DFT results

TiN/HfO2 (2.2 nm)/SiO2 (0.7 nm) stack with 1 Al and 2 Zr in the cap plane, 3 vacancies in the oxygen plane, 4 vacancies in the contact plane and 2 O in the second plane
functional: PBEsol interface line-up with HSE06 oxide band edges
effective workfunction: 4.04 eV

Al3NaO9Ti2 in R-3
functional: DFT (r2SCAN)
enthalpy of formation: -3.13 eV/atom

20% CdSe-alloyed CdTe:As (N_As = 10^17.3 cm⁻³, T_growth = 700 °C, anion share = 0.1)
functional: VASP (PBEsol with hybrid band edges)
remark: in holes, at the solubility limit
log10 of the maximum achievable doping in cm⁻³: 15.67

SiGe grown at 900 °C with 5% Ge and B doping of 10^19.23 cm⁻³
functional: VASP (PBEsol with hybrid band edges)
log10 hole carrier concentration (cm-3): 19.23
supersaturation of the dopant: -0.0547 eV